Formula	Space group	Case	Theory	Remark	Surface energy [J m⁻²]
BaBePH	P3m1	(11-20) surface plane, 9.9 Å thick film	PBEsol	-	0.7
Sc2ZrCoCu2Al3	Amm2	(010) surface plane, 5.7 Å thick film	PET-OMat-S (machine-learned potential)	-	1.4
palladium platinum germanide PdPtGe	I-4m2	(100) surface plane, 4.0 Å thick film	LDA	doubtful: it includes the strain energy of another functional's geometry	1.7
B5N4P	I-4	(100) surface plane, 12.1 Å thick film	r²SCAN	-	3.6
Mg2RhAu intermetallic	P4/mmm	(110) surface plane, 13.7 Å thick film	MS-B86bl	doubtful: it includes the strain energy of another functional's geometry	1.3
thenardite-type cadmium orthosilicate	-	(001) surface plane, 14.8 Å thick film	MACE-MPA-0 (machine-learned potential)	-	0.7
dihafnium silicide	P-62m	(10-10) surface plane, 18.8 Å thick film	r²SCAN	-	2.3
europium palladium phosphide EuPdP	P6_3/mmc	(11-20) surface plane, 4.1 Å thick film	MACE-MPA-0 (machine-learned potential)	-	1.1
MgLa2SiO6	I4/m	(100) surface, 5.4 Å film	r²SCAN	-	1.2
BaIr2Sn2 intermetallic	P4/nmm	(100) surface plane, 4.5 Å thick film	HSE06	doubtful: it includes the strain energy of another functional's geometry	0.8
Zr3MoC2N2	Cm	(010) surface, 8.0 Å film	r²SCAN	-	2.7
NiCu3 intermetallic	P4/mmm	(110) surface plane, 8.8 Å thick film	mBEEF	doubtful: it includes the strain energy of another functional's geometry	1.7
SrRhSn intermetallic	P4/nmm	(100) surface plane, 11.2 Å thick film	r²SCAN	-	0.7
HfZrAuAg intermetallic	P4mm	(110) surface plane, 12.2 Å thick film	PBEsol	-	1.7
BaCaPt intermetallic	P4/nmm	(101) surface plane, 12.2 Å thick film	HSE06	doubtful: it includes the strain energy of another functional's geometry	0.6
SrMg2PtIn intermetallic	I4mm	(100) surface plane, 10.9 Å thick film	HSE06	doubtful: it includes the strain energy of another functional's geometry	0.8